Relaxed structures from a DFT study of Se on Si's site at the 90° Shockley partial in Si (Fd-3m)

They can include metastable forms and reference structures, such as a clean host or a free molecule. Learned potentials proposed many of the starting structures, and made any amorphous part.

The defect in the dipole's cell (SeSi575, charge +1), relaxed in r2SCAN:
576
Lattice="18.8602 -18.9094 0.0129 21.0645 18.9094 -0.0214 0 0 15.3992" pbc="T T T"
Si 19.634 -16.148 0.01
Si 21.824 -15.348 0.015
Si 15.055 -13.008 0.007
Si 21.733 -12.988 0.012
Si 17.279 -12.209 0.011
Si 23.919 -12.16 0.012
Si 10.545 -9.874 0.012
Si 17.257 -9.842 0.011
Si 23.898 -9.817 0.012
Si 19.485 -9.054 0.012
Si 19.523 -6.692 0.015
Si 26.131 -6.698 0.012
Si 8.262 -5.885 0.007
Si 15.071 -5.9 0.006
Si 21.752 -5.898 0.014
Si 28.343 -5.945 0.038
Si 15.173 -3.533 0.008
Si 21.866 -3.54 0.018
Si 3.681 -2.757 0.013
Si 17.449 -2.759 0.01
Si 24.1 -2.744 0.016
Si 17.75 -0.409 0.019
Si 24.399 -0.396 0.003
Si 1.082 0.398 0.014
Si 19.992 0.396 0.005
Si 20.263 2.748 0.014
Si 26.98 2.713 0.018
Si 33.98 2.685 0
Si 7.337 2.79 0.001
Si 13.744 2.892 0.019
Si 29.295 3.419 0.047
Si 22.51 3.545 0.017
Si 36.196 3.536 -0.01
Si 15.954 3.6 0.01
Si 29.349 5.819 0.022
Si 16.017 5.936 0.008
Si 22.619 5.905 0.01
Si 31.595 6.63 -0.005
Si 18.226 6.709 0.004
Si 24.862 6.681 0.014
Si 24.894 9.048 0.004
Si 11.641 9.065 -0.012
Si 18.249 9.057 0
Si 13.846 9.831 0.01
Si 20.457 9.849 -0.004
Si 27.13 9.826 0.009
Si 13.823 12.168 0.031
Si 20.423 12.207 -0.013
Si 27.106 12.203 -0.004
Si 22.633 12.996 -0.011
Si 22.535 15.356 -0.018
Si 28.401 -3.608 0.068
Si 3.346 -0.397 0.072
Si 7.628 0.427 0.07
Si 30.598 -2.86 0.155
Si 13.351 0.609 0.267
Si 31.061 -0.615 0.726
Si 11.136 0.614 1.258
Si 33.3 -0.6 1.657
Si 11.723 -3.427 1.806
Si 10.577 2.865 1.761
Si 16.307 -16.149 1.923
Si 18.513 -15.348 1.933
Si 18.413 -12.99 1.932
Si 25.02 -12.959 1.923
Si 13.887 -12.26 1.932
Si 20.623 -12.2 1.934
Si 13.889 -9.867 1.927
Si 20.594 -9.842 1.934
Si 27.186 -9.82 1.911
Si 16.129 -9.066 1.938
Si 29.406 -9.103 1.93
Si 9.43 -9.043 1.939
Si 22.802 -9.042 1.937
Si 29.406 -6.785 1.942
Si 16.168 -6.688 1.942
Si 22.834 -6.691 1.94
Si 9.437 -6.638 1.927
Si 18.416 -5.909 1.941
Si 25.048 -5.908 1.935
Si 11.689 -5.826 1.868
Si 25.139 -3.556 1.946
Si 4.835 -3.534 1.942
Si 18.525 -3.544 1.947
Si 33.751 -2.887 1.911
Si 20.776 -2.751 1.941
Si 14.061 -2.704 1.911
Si 21.031 -0.395 1.944
Si 23.288 0.403 1.919
Si 37.687 0.399 1.865
Si 4.071 2.761 1.929
Si 16.969 2.75 1.939
Si 23.605 2.751 1.944
Si 32.714 3.378 1.921
Si 19.193 3.544 1.94
Si 6.224 3.607 1.904
Si 12.712 3.727 1.923
Si 32.71 5.794 1.916
Si 19.298 5.901 1.931
Si 25.978 5.885 1.941
Si 12.734 6.035 1.93
Si 14.95 6.735 1.93
Si 21.521 6.698 1.932
Si 8.34 6.766 1.864
Si 28.265 9.031 1.935
Si 14.954 9.064 1.931
Si 21.557 9.059 1.925
Si 17.154 9.845 1.923
Si 23.781 9.848 1.926
Si 17.118 12.189 1.913
Si 23.757 12.214 1.918
Si 19.311 12.99 1.91
Si 25.982 13.008 1.921
Si 19.208 15.342 1.895
Si 21.396 16.145 1.901
Si 21.065 18.503 1.897
Si 31.6 -6.023 2.005
Si 27.351 -2.781 1.975
Si 7.06 -2.707 1.953
Si 14.534 -0.375 2.013
Si 27.554 -0.419 1.956
Si 4.476 0.414 1.994
Si 16.753 0.396 1.967
Si 30.361 2.636 2.027
Si 25.889 3.515 1.954
Si 28.243 6.633 1.958
Si 31.59 -3.703 2.067
Si 6.789 -0.341 2.104
Si 29.745 0.341 2.355
Si 11.239 -0.343 3.467
Si 34.289 0.344 3.629
Si 9.466 3.68 3.697
Si 26.087 -9.072 3.843
Si 12.776 -9.033 3.844
Si 12.794 -6.633 3.824
Si 10.664 -2.65 3.755
Si 36.584 -0.414 3.754
Si 1.089 0.403 3.826
Si 33.985 2.704 3.81
Si 13.685 2.781 3.831
Si 36.207 3.533 3.822
Si 9.447 6.005 3.766
Si 31.604 6.636 3.849
Si 18.24 9.036 3.845
Si 20.447 9.838 3.849
Si 20.416 12.196 3.837
Si 27.148 12.255 3.843
Si 16.027 12.954 3.847
Si 22.623 12.987 3.839
Si 22.519 15.345 3.828
Si 18.115 16.147 3.82
Si 19.636 -16.146 3.858
Si 21.826 -15.345 3.865
Si 15.06 -13.01 3.851
Si 21.727 -12.992 3.86
Si 17.283 -12.214 3.857
Si 23.921 -12.196 3.858
Si 10.546 -9.87 3.859
Si 23.886 -9.852 3.859
Si 17.26 -9.848 3.858
Si 19.485 -9.061 3.859
Si 19.521 -6.7 3.862
Si 26.091 -6.744 3.857
Si 28.306 -6.043 3.857
Si 15.057 -5.872 3.865
Si 21.745 -5.905 3.863
Si 8.325 -5.804 3.862
Si 28.325 -3.736 3.871
Si 34.825 -3.612 3.856
Si 15.132 -3.495 3.874
Si 21.849 -3.548 3.866
Si 8.313 -3.389 3.852
Si 3.657 -2.766 3.856
Si 24.073 -2.756 3.866
Si 17.425 -2.745 3.874
Si 3.325 -0.405 3.858
Si 17.718 -0.394 3.936
Si 24.283 -0.4 3.868
Si 13.438 0.422 3.908
Si 19.981 0.399 3.897
Si 26.498 0.374 3.857
Si 26.976 2.705 3.9
Si 20.265 2.751 3.868
Si 7.291 2.891 3.856
Si 15.904 3.546 3.859
Si 22.511 3.549 3.865
Si 29.35 5.83 3.911
Si 15.995 5.898 3.854
Si 22.624 5.913 3.858
Si 18.209 6.684 3.855
Si 24.867 6.698 3.858
Si 11.642 6.766 3.854
Si 11.641 9.084 3.86
Si 24.908 9.071 3.851
Si 13.862 9.8 3.867
Si 27.15 9.863 3.853
Si 13.853 12.12 3.886
Si 30.463 -2.879 3.989
Si 29.312 3.434 3.97
Si 7.7 0.601 4.121
Si 29.882 -0.637 4.514
Si 9.905 0.604 5.124
Si 27.698 -0.614 5.588
Si 33.465 -0.426 5.646
Si 10.442 2.849 5.63
Si 11.715 -3.436 5.742
Si 37.701 0.398 5.685
Si 8.353 6.745 5.716
Si 19.223 15.346 5.748
Si 21.102 18.512 5.731
Si 16.294 -16.154 5.774
Si 18.503 -15.357 5.784
Si 18.407 -12.997 5.786
Si 25.017 -12.946 5.797
Si 13.94 -12.205 5.777
Si 20.617 -12.209 5.787
Si 20.584 -9.852 5.788
Si 13.915 -9.83 5.768
Si 27.192 -9.831 5.763
Si 22.792 -9.061 5.783
Si 29.4 -9.071 5.793
Si 9.43 -9.047 5.787
Si 16.15 -9.048 5.781
Si 29.401 -6.75 5.799
Si 16.183 -6.681 5.781
Si 22.816 -6.713 5.789
Si 9.436 -6.645 5.784
Si 31.612 -6.024 5.811
Si 18.427 -5.906 5.787
Si 25.026 -5.944 5.783
Si 11.685 -5.833 5.764
Si 31.594 -3.706 5.837
Si 25.087 -3.608 5.792
Si 4.817 -3.548 5.775
Si 18.536 -3.546 5.79
Si 27.295 -2.899 5.777
Si 20.783 -2.75 5.793
Si 33.712 -2.795 5.753
Si 7.029 -2.708 5.768
Si 14.025 -2.698 5.824
Si 21.058 -0.398 5.813
Si 4.307 0.406 5.815
Si 23.288 0.41 5.806
Si 16.955 2.747 5.793
Si 4.07 2.772 5.779
Si 23.594 2.759 5.796
Si 19.188 3.537 5.792
Si 25.865 3.536 5.797
Si 32.861 3.513 5.77
Si 6.231 3.627 5.8
Si 12.656 3.58 5.759
Si 12.701 5.925 5.767
Si 19.295 5.898 5.784
Si 25.968 5.902 5.789
Si 32.784 5.885 5.766
Si 14.919 6.678 5.78
Si 21.521 6.691 5.784
Si 28.224 6.671 5.805
Si 14.946 9.013 5.783
Si 21.555 9.053 5.776
Si 28.257 9.055 5.785
Si 17.148 9.813 5.77
Si 23.779 9.84 5.777
Si 17.128 12.156 5.759
Si 23.75 12.205 5.766
Si 19.313 12.987 5.76
Si 25.973 12.996 5.766
Si 21.41 16.149 5.755
Si 6.52 -0.375 5.88
Si 16.6 0.403 5.866
Si 30.637 2.689 5.859
Si 14.274 -0.336 5.957
Si 31.289 0.387 6.017
Si 9.811 -0.375 7.311
Si 10.411 -2.682 7.597
Si 36.73 -0.409 7.642
Si 26.749 0.342 7.588
Si 34.524 0.368 7.567
Si 9.461 3.674 7.589
Si 9.437 5.997 7.645
Si 19.631 -16.149 7.714
Si 21.822 -15.349 7.717
Si 15.068 -12.996 7.708
Si 21.731 -12.99 7.714
Si 17.289 -12.203 7.713
Si 23.918 -12.162 7.714
Si 10.55 -9.865 7.713
Si 17.261 -9.836 7.713
Si 23.897 -9.818 7.712
Si 12.786 -9.053 7.696
Si 19.487 -9.052 7.714
Si 26.105 -9.039 7.689
Si 12.818 -6.667 7.676
Si 19.523 -6.69 7.718
Si 26.129 -6.698 7.706
Si 8.262 -5.884 7.708
Si 15.075 -5.896 7.71
Si 21.75 -5.9 7.717
Si 28.344 -5.939 7.72
Si 28.393 -3.597 7.721
Si 34.821 -3.631 7.654
Si 8.186 -3.51 7.697
Si 15.178 -3.53 7.713
Si 21.858 -3.539 7.723
Si 3.68 -2.756 7.716
Si 17.454 -2.756 7.719
Si 24.09 -2.748 7.715
Si 17.762 -0.407 7.737
Si 24.444 -0.403 7.669
Si 1.071 0.397 7.725
Si 20.011 0.394 7.738
Si 20.265 2.747 7.721
Si 27.017 2.702 7.68
Si 34.016 2.701 7.692
Si 7.334 2.79 7.701
Si 13.743 2.891 7.721
Si 29.329 3.436 7.721
Si 22.512 3.542 7.726
Si 36.223 3.548 7.693
Si 15.952 3.601 7.714
Si 29.361 5.834 7.711
Si 16.016 5.936 7.712
Si 22.619 5.903 7.714
Si 31.61 6.643 7.692
Si 11.642 6.741 7.686
Si 18.225 6.71 7.707
Si 24.862 6.68 7.718
Si 24.893 9.049 7.706
Si 11.64 9.065 7.694
Si 18.249 9.057 7.703
Si 13.859 9.794 7.704
Si 27.128 9.832 7.712
Si 20.456 9.851 7.699
Si 13.849 12.118 7.71
Si 20.423 12.209 7.691
Si 27.104 12.207 7.698
Si 16.03 12.94 7.672
Si 22.632 12.999 7.692
Si 22.534 15.358 7.687
Si 18.116 16.136 7.668
Si 30.613 -2.887 7.782
Si 3.339 -0.397 7.778
Si 7.624 0.427 7.77
Si 13.35 0.609 7.969
Si 31.207 -0.632 8.118
Si 11.134 0.613 8.957
Si 33.334 -0.594 9.326
Si 11.722 -3.427 9.507
Si 10.575 2.865 9.462
Si 16.308 -16.149 9.636
Si 18.513 -15.347 9.64
Si 18.415 -12.989 9.637
Si 25.02 -12.957 9.625
Si 13.893 -12.259 9.633
Si 20.624 -12.198 9.637
Si 13.893 -9.865 9.628
Si 20.597 -9.839 9.636
Si 27.184 -9.816 9.612
Si 16.133 -9.063 9.64
Si 29.399 -9.087 9.632
Si 9.432 -9.044 9.64
Si 22.807 -9.038 9.639
Si 29.398 -6.763 9.64
Si 16.173 -6.685 9.645
Si 22.842 -6.685 9.641
Si 9.437 -6.639 9.628
Si 18.423 -5.905 9.646
Si 25.058 -5.901 9.633
Si 11.689 -5.826 9.569
Si 4.833 -3.533 9.645
Si 25.148 -3.548 9.641
Si 33.769 -2.884 9.593
Si 27.366 -2.783 9.643
Si 14.061 -2.703 9.614
Si 27.597 -0.433 9.628
Si 29.794 0.338 9.61
Si 23.408 0.386 9.646
Si 37.682 0.399 9.613
Si 23.632 2.742 9.638
Si 4.07 2.762 9.632
Si 16.968 2.753 9.643
Si 32.74 3.377 9.614
Si 19.193 3.545 9.643
Si 25.918 3.49 9.636
Si 6.223 3.609 9.606
Si 12.71 3.728 9.624
Si 32.718 5.795 9.613
Si 19.298 5.902 9.634
Si 25.99 5.868 9.632
Si 12.733 6.035 9.633
Si 14.949 6.735 9.636
Si 21.521 6.698 9.635
Si 8.339 6.769 9.566
Si 28.267 9.031 9.633
Si 14.955 9.063 9.64
Si 21.556 9.06 9.627
Si 17.153 9.848 9.625
Si 23.781 9.848 9.627
Si 17.117 12.193 9.617
Si 23.756 12.214 9.62
Si 19.31 12.992 9.615
Si 25.981 13.009 9.624
Si 19.206 15.344 9.604
Si 21.394 16.147 9.609
Si 21.062 18.505 9.622
Si 31.618 -6.082 9.665
Si 31.638 -3.777 9.663
Si 18.538 -3.539 9.655
Si 7.059 -2.706 9.654
Si 20.796 -2.747 9.655
Si 14.532 -0.375 9.716
Si 21.108 -0.398 9.66
Si 4.472 0.414 9.697
Si 16.75 0.398 9.673
Si 30.39 2.649 9.696
Si 28.25 6.631 9.652
Si 6.787 -0.34 9.805
Si 11.235 -0.344 11.165
Si 34.18 0.299 11.411
Si 9.467 3.683 11.396
Si 12.775 -9.036 11.545
Si 26.1 -9.046 11.545
Si 12.794 -6.636 11.525
Si 10.662 -2.651 11.455
Se 30.779 -0.659 11.488
Si 36.522 -0.413 11.489
Si 1.09 0.405 11.541
Si 33.959 2.673 11.525
Si 13.684 2.78 11.531
Si 36.185 3.519 11.53
Si 9.447 6.008 11.466
Si 31.606 6.627 11.548
Si 18.238 9.039 11.547
Si 24.911 9.062 11.546
Si 20.413 12.197 11.541
Si 27.149 12.251 11.543
Si 16.018 12.963 11.549
Si 22.621 12.987 11.542
Si 22.516 15.345 11.533
Si 18.102 16.154 11.526
Si 19.639 -16.143 11.564
Si 21.829 -15.339 11.568
Si 15.05 -13.023 11.555
Si 21.733 -12.985 11.562
Si 17.276 -12.218 11.56
Si 23.927 -12.184 11.559
Si 10.548 -9.876 11.56
Si 17.261 -9.851 11.56
Si 23.899 -9.835 11.56
Si 19.489 -9.057 11.561
Si 19.535 -6.694 11.564
Si 26.116 -6.709 11.56
Si 28.327 -5.973 11.565
Si 15.056 -5.873 11.566
Si 21.763 -5.893 11.567
Si 8.325 -5.805 11.561
Si 28.338 -3.64 11.582
Si 34.809 -3.602 11.562
Si 15.133 -3.496 11.574
Si 21.889 -3.535 11.575
Si 8.312 -3.39 11.552
Si 30.545 -2.996 11.568
Si 3.655 -2.765 11.559
Si 17.428 -2.745 11.575
Si 24.129 -2.738 11.583
Si 3.325 -0.405 11.566
Si 17.731 -0.395 11.631
Si 24.47 -0.395 11.609
Si 13.432 0.423 11.606
Si 20.004 0.395 11.588
Si 20.276 2.749 11.564
Si 27.002 2.709 11.595
Si 7.292 2.893 11.556
Si 22.526 3.541 11.558
Si 15.901 3.55 11.561
Si 29.36 5.82 11.598
Si 15.993 5.902 11.56
Si 22.63 5.906 11.554
Si 18.208 6.688 11.555
Si 24.876 6.686 11.551
Si 11.641 6.773 11.553
Si 11.637 9.093 11.559
Si 13.857 9.815 11.573
Si 20.446 9.839 11.55
Si 27.152 9.858 11.552
Si 13.843 12.138 11.593
Si 26.774 0.355 11.675
Si 29.31 3.421 11.653
Si 7.702 0.603 11.82
Si 9.906 0.605 12.824
Si 10.443 2.85 13.329
Si 11.713 -3.438 13.44
Si 33.163 -0.446 13.421
Si 37.675 0.392 13.394
Si 8.355 6.751 13.415
Si 21.086 18.511 13.437
Si 16.285 -16.157 13.477
Si 18.498 -15.356 13.486
Si 18.408 -12.994 13.486
Si 25.02 -12.942 13.496
Si 13.907 -12.24 13.478
Si 20.621 -12.199 13.487
Si 13.9 -9.854 13.468
Si 20.597 -9.838 13.488
Si 27.193 -9.824 13.463
Si 9.429 -9.052 13.485
Si 16.138 -9.062 13.481
Si 29.398 -9.059 13.49
Si 22.809 -9.035 13.484
Si 16.179 -6.69 13.48
Si 22.853 -6.678 13.491
Si 29.392 -6.734 13.503
Si 9.435 -6.65 13.483
Si 31.589 -5.98 13.515
Si 18.426 -5.91 13.485
Si 25.073 -5.884 13.49
Si 11.683 -5.835 13.462
Si 4.819 -3.551 13.474
Si 18.541 -3.549 13.486
Si 25.196 -3.528 13.507
Si 33.708 -2.766 13.464
Si 7.03 -2.709 13.467
Si 14.021 -2.698 13.521
Si 20.793 -2.75 13.489
Si 27.429 -2.739 13.535
Si 21.085 -0.4 13.497
Si 4.317 0.408 13.515
Si 23.329 0.403 13.489
Si 16.956 2.746 13.488
Si 4.075 2.774 13.479
Si 23.605 2.755 13.493
Si 32.789 3.431 13.475
Si 19.19 3.537 13.483
Si 25.875 3.531 13.498
Si 6.234 3.631 13.499
Si 12.657 3.582 13.456
Si 32.744 5.827 13.47
Si 12.701 5.927 13.463
Si 19.297 5.898 13.479
Si 25.971 5.896 13.487
Si 14.915 6.692 13.483
Si 21.524 6.689 13.478
Si 28.23 6.655 13.502
Si 14.938 9.031 13.492
Si 28.26 9.043 13.482
Si 21.557 9.051 13.472
Si 17.144 9.818 13.471
Si 23.782 9.835 13.472
Si 17.118 12.162 13.461
Si 23.752 12.201 13.463
Si 19.305 12.989 13.462
Si 25.974 12.993 13.465
Si 19.208 15.347 13.451
Si 21.399 16.148 13.457
Si 31.585 -3.645 13.564
Si 6.526 -0.375 13.579
Si 28.021 -0.437 13.593
Si 16.594 0.403 13.553
Si 30.528 2.602 13.565
Si 14.27 -0.337 13.651
Si 30.651 0.226 13.912
Si 9.814 -0.375 15.01
Si 34.411 0.346 15.246
Si 10.411 -2.683 15.296
Si 36.652 -0.414 15.324
Si 9.464 3.675 15.288
Si 9.439 5.998 15.342
Si 12.78 -9.06 15.394
Si 26.105 -9.037 15.389
Si 12.815 -6.673 15.373
Si 34.799 -3.631 15.363
Si 8.187 -3.511 15.395
Si 26.676 0.364 15.361
Si 11.644 6.742 15.382
Si 16.019 12.944 15.375
Si 18.095 16.137 15.37
